HSE06 hybrid DFT gives Ag₂ZnSi₂ (C2/m, monoclinic) a calculated band gap of 0.0 eV.
r2SCAN+SOC gives the (100) surface of Pt2GeSi (Pmc21) (9.1 Å film) a density of states within about 0.2 eV of the Fermi level of 0.345 states/eV per atom.
HSE12 gives NaC (Immm, orthorhombic) a calculated smallest direct gap of 5.228 eV.
GGA-PBEsol predicts that PdAl4Si (I41/amd) (remark: without LO-TO splitting) has a top optical phonon of 362 cm⁻¹.
OFR2 gives TiVO₃ (R3c, rhombohedral) (remark: not the ground state) a net moment of 0.6 μB per atom.
HSE06 hybrid DFT predicts that a slab cut parallel to the (100) plane of BaMg₂Ge₂ (~9 Å thick, outermost Mg replaced by Cd) (remark: doubtful: this k-mesh is coarse for a metal) has a work function of 3.3 eV.
r2SCAN meta-GGA gives a Sn-for-Cr substitution in LaCrO₃ (R3̄c, rhombohedral) (substitution level 1/8) (remark: doubtful: the moment doesn't fit the electron count, so bands are partly filled on this k-mesh) a net spin moment of the cell of 3.407 μB and a largest spin moment on one atom of 2.915 μB.
r2SCAN meta-GGA predicts that a (111)-oriented surface of RuIr₃ (Pm3̄m, cubic) (11.0 Å slab) has a mean distance to the nearest neighbour of 2.655 Å, a distance between the film's outermost nuclei of 8.729 Å and a shortest distance between two atoms of 2.621 Å.